With r2SCAN meta-GGA, we obtain for O2 as a molecular interstitial in an amorphous oxide with cation composition In:Ga = 1:2 (charge -2, as a peroxide ion, with O bonded to Ga at 1.98 Å, In at 2.19 Å, and O bonded to In at 2.19 Å, In at 2.20 Å) (remark: a learned potential made the glass) a O-O bond length of 1.479 Å, a highest harmonic wavenumber of the defect's atoms, with the host held of 869 cm-1 and a mean Bader charge of that O of -0.70 e.
Calculations on AlMe3 adsorbed on Si0.5Ge0.5(100), with OH on each dimer's Si and H on its Ge, on alternate sides of the row (coverage 0.82 per nm², reacted: split into AlC2H7O (with OH from the surface, unbound) and CH3 (on Si), 1 Al-C bond opened) with rev-vdW-DF2//r2SCAN+rVV10 (remark: not checked against measurements; one random arrangement of the alloy; counts from the monomer, though the vapour can be largely dimers; other products may be lower) yield a reactive adsorption energy from the gas (negative if exothermic) of -1.62 eV.
With transition-state theory on HSE06-D3(BJ)//r2SCAN+rVV10, we obtain for bis(cyclopentadienyl)ruthenium adsorbed on amorphous Si3N4 with surface densities of 4.3 NH2 and 4.3 NH per nm² (1.16 nm² periodic slab, gas held at 10 Pa) (remark: not checked against measurements; one patch of a glass that a learned potential made; the slab has a lower form) a log10 of the equilibrium fractional coverage by the intact molecule, ignoring reactions (250 °C) of -4.9.
Calculations on the reaction [C5H7O2]* + Mo(CO)6 → [C5H7O2]Mo(CO)5* + CO at a full inhibitor layer of acetylacetone (enol) (bound by Hacac → C5H7O2* + ½ H2; 2.7 per nm²) on bare W(110) (1.48 nm² cell) with optB88-vdW//r2SCAN+rVV10 (remark: not checked against measurements) yield a transition-state energy (relative to the separated reactants) of 1.46 eV, an activation barrier (from the adsorbed state) of 1.96 eV, a reaction energy (from the separated reactants to the adsorbed products) of 0.91 eV and a reaction energy (from the separated reactants to the separated products) of 0.92 eV.
Calculations on the reaction SiMe3(NMe2) → SiMe3* + NMe2* (SiMe3(NMe2) = (dimethylamino)trimethylsilane) on amorphous InGaZnO4 with 6.9 OH per nm² (1.16 nm² cell, gas at 10 Pa) with transition-state theory on optB88-vdW//r2SCAN+rVV10 (remark: r2SCAN+rVV10 missed its lab check on sticking probabilities; a lower path may exist; one patch of a glass that a learned potential made; the slab has a lower form; with estimated vibrations) yield a log10 of the rate constant of the reaction from the adsorbed state in s⁻¹ (250 °C) of 2.7.
Calculations on a subsurface H interstitial in RhAl(110) (Al/Rh termination) (1.3 H atoms/nm², lowest-energy site 2.15–4.3 Å below the surface) with r2SCAN+rVV10 on rescaled rev-vdW-DF2 geometries (remark: the same calculation in rev-vdW-DF2 missed its lab check on pure metals) yield an absorption energy (H taken from gaseous ½ H2, negative if exothermic) of 1.15 eV and an energy relative to H on the surface of 1.71 eV.
With r2SCAN+rVV10, we obtain for the reaction O-SiH3* + NH2 → O-SiH2* + NH3 (hydrogen abstraction by a radical; following O-H* + SiH3(NiPr2) → O-SiH3* + HNiPr2; the grafted Si is bonded to one O of the surface) on (101) face of α-cristobalite (SiO2) bearing 4.9 single silanols (≡Si–OH) per square nanometre (A_cell = 1.63 nm²) a highest occupied level of the slab (before the step, relative to vacuum) of -8.12 eV, a lowest unoccupied level of the slab (before the step, relative to vacuum) of -1.52 eV and a change in the cell's outward dipole (at the transition state, from the surface before the step) of 0.32 e Å.
Calculations on an O atom (bonded to 4 Zn; 2.91 Å from the defect) at interstitial H (charge +1; as a hydroxyl; nearest metals Zn at 2.5 Å, Zn at 2.5 Å, Zn at 2.5 Å, Zn at 2.6 Å and Zn at 2.7 Å) in In-Zn-O in the amorphous phase (In:Zn at. ratio 1:3) with r2SCAN meta-GGA (remark: such values missed their lab check; a learned potential made the glass) yield a quadrupole coupling C_Q of ¹⁷O of -3.21 MHz and a field-gradient asymmetry η of 0.60.
Calculations on (1,3-cyclohexadiene)(p-cymene)ruthenium adsorbed on a full inhibitor layer of butanethiol (bound by BuSH → C4H9S* + ½ H2; 5.7 per nm²), less one molecule per cell, on clean Ru(0001) (in-plane cell area 1.57 nm²) with transition-state theory on rev-vdW-DF2//r2SCAN+rVV10 (remark: not checked against measurements; with estimated vibrations) yield a log10 of the rate constant of molecular desorption in s⁻¹ (150 °C) of 11.6.
With r2SCAN-D4//PBE0-D3(BJ), we obtain for the gas-phase reaction SeH(NEtMe) → Se + HNEtMe (remark: not checked against measurements; the saddle lies below the separated products; the products need a change of spin) an activation enthalpy at 298 K (one step) of 126.5 kJ/mol.
With RPBE + dilute-defect thermodynamics, we obtain for a Sc vacancy (V_Sc) in scandium monosilicide (ScSi) (#63) (remark: not checked against measurements) an effective formation energy at low temperature (stoichiometric crystal) of 1.94 eV.
With PBEsol on HSE06 geometries, we obtain for an In vacancy (V_In) in ZB indium phosphide (charge -2, spin 1/2, about C3v symmetry, nucleus: In with 4 P at 2.55 to 2.58 Å, 2.56 Å from the atom with the most spin, mean of 3 alike) (remark: the isotropic part lacks core polarization) an isotropic ¹¹⁵In hyperfine coupling a of -64.4 MHz and an axial ¹¹⁵In hyperfine coupling b (A∥ = a + 2b) of -1.44 MHz.
With r2SCAN meta-GGA, we obtain for an O atom (bonded to 1 In and 4 Zn; 3.71 Å from the defect) at interstitial H (charge -1; as H on metal; nearest metals Zn at 1.7 Å, Zn at 1.8 Å, In at 2.8 Å, Zn at 2.9 Å and Zn at 3.1 Å) in amorphous In-Zn oxide (In:Zn = 1:1) (remark: not checked against measurements; a learned potential made the glass; usually not the lowest form at this charge; without the cell's charged background, about 0.2 eV higher per unit of positive charge; with the core hole its sign may differ) an initial-state O 1s binding-energy shift (relative to its element's mean in the defect-free film) of -0.39 eV and an initial-state O 1s binding-energy shift (relative to the same atom without the defect) of -0.02 eV.
With HSE06 on r2SCAN geometries, we obtain for an O atom (bonded to 2 In and 2 Zn; 3.59 Å from the defect) at interstitial H (charge -1; as a hydroxyl; nearest metals Zn at 2.6 Å, In at 2.7 Å, In at 2.7 Å, In at 2.8 Å and Zn at 3.0 Å) in amorphous In-Ga-Zn oxide (In:Ga:Zn = 2:1:2) (remark: such values missed their lab check; a learned potential made the glass; metals trap two of the electrons, and in HSE06 such forms are almost never as stable as charge +1; includes a lasting rearrangement of the glass) a quadrupole coupling C_Q of ¹⁷O of -2.34 MHz.
Calculations on the reaction SiH2I2* → SiH2I* + I* on Si-terminated TiSi(210) (axes b < c < a) with r2SCAN+rVV10//rev-vdW-DF2 (remark: not checked against measurements) yield a reaction energy (each species adsorbed separately) of -0.32 eV.
Calculations on the Si self-interstitial (Si_i) in osmium monosilicide (OsSi) (#221) with RPBE + dilute-defect thermodynamics (remark: not checked against measurements; a host atom left its site as it relaxed; may not be converged with the cell's size) yield an effective formation energy at low temperature (stoichiometric crystal) of 6.35 eV.